Formula  Space group  Case  Method  Lowest zone-center optical phonon frequency (negative if imaginary) [cm^-1]
CdSbO2F  #11  (100) plane strained biaxially by +1%  SevenNet-l3i5+D3(BJ) (machine-learned potential)  -56.95
K2MgC2O6  #166  -  PBEsol  70.03
Au2AgZn  #123  -  HISS  64.61
Hf2Si  #140  +2% [110] uniaxial strain, lateral dimensions fixed  r2SCAN  104.8